Calculated properties

We ran HISS on the (010) face of NbYN₂O in Pmc2₁ (18.5 Å thick) and found that its ionization energy is 6.2 eV.